Compound & Symmetry & Case & Theory & Density of states within about 0.4 eV of the Fermi level [states/eV per atom] \\
\hline
HfZrCN & Cm, monoclinic & uniaxial [100] strain of +1.6%, laterally clamped & vdW-DF-cx & 0.233 \\